Calculated properties

PET-OMat-S (machine-learned potential) predicts that neutral Se_{S} (site 3 of 3) in Sn₄S₅Se₃ (R3m, No. 160) (24-site supercell, all Δμ = 0 relative to the elemental phases) has a formation energy E_f of 0.04 eV.

MACE-MPA-0 (machine-learned potential) gives neutral V_{O} (next to 2 Zr) in Ba₂ZrTiO₆ (Cm, No. 8) (30-site supercell, all Δμ = 0 relative to the elemental phases) a formation energy E_f of 5.96 eV.

r2SCAN gives neutral V_{C} in Si₅C (I4̄m2, No. 119) (supercell of 54 atoms, under silicon-rich conditions) (remark: doubtful: the reference from which the result counts may be unsound) a formation energy E_f of 2.35 eV.

r2SCAN predicts that the neutral vanadium self-interstitial in Ti₃VO₈ (P1, No. 1) (36-site supercell, all Δμ = 0 relative to the elemental phases) (remark: doubtful: it includes the strain energy of another functional's geometry) has a formation energy E_f of -1.57 eV.

PBEsol gives a neutral Xe interstitial in Na4Br3Cl (P4/mmm) (under +1% of biaxial strain in the (001) plane, 32-atom cell, from the pure elements) a formation energy E_f of 2.47 eV.

WC gives neutral V_{S} (site 2 of 2) in lithium orthothioborate (Pnma, No. 62) (28-site supercell, all Δμ = 0 relative to the elemental phases) (remark: doubtful: it includes the strain energy of another functional's geometry) a formation energy E_f of 3.87 eV.

PBEsol+D3(BJ) predicts that neutral Liᵢ in In₂GaAlO₆ (P6̄m2, No. 187) (30-site supercell, all Δμ = 0 relative to the elemental phases) (remark: doubtful: it includes the strain energy of another functional's geometry) has a formation energy E_f of 0.14 eV.

PBEsol predicts that neutral Ge_{Sn} (site 2 of 2) in Sn₃GeO₈ (P2/m, No. 10) (24-site supercell, all Δμ = 0 relative to the elemental phases) (remark: doubtful) has a formation energy E_f of 0.33 eV.

PBEsol gives neutral V_{O} in bixbyite indium oxide (supercell of 40 atoms, under indium-rich conditions) a formation energy E_f of 1.01 eV.

r2SCAN predicts that neutral V_{B} (site 3 of 3) in molybdenum diboride (P6₃/mmc, No. 194) (supercell of 48 atoms, under boron-rich conditions) (remark: doubtful) has a formation energy E_f of 0.69 eV.

PET-OMat-S (machine-learned potential) gives neutral C_{N} (next to 6 Mo) in TiMoCN (P3m1, No. 156) (32-site supercell, all Δμ = 0 relative to the elemental phases) a formation energy E_f of 0.88 eV.

LDA predicts that neutral V_{As} in InGaPAs (R3m, No. 160) (+1.5% biaxial strain in the (0001) plane of the ordered structure, 28-atom supercell, referenced to the pure elements) has a formation energy E_f of 1.97 eV.